Simulation summary

Task: estimate the RPBE ΔSCF on r²SCAN+rVV10 geometries result for a C atom (bonded to 2 Ni and 3 Al of the surface) of reacted CF (split into C (on Al and Ni) and F (on Al)) on bare NiAl (110) substrate (coverage 1.08 per nm²) (remark: not checked against measurements; other products may be lower).
Answer: ΔEB(C 1s) relative to C bound to 4 H in CH4(g), with the adsorbate-free work function φ added to the Fermi-referenced EB -3.64 eV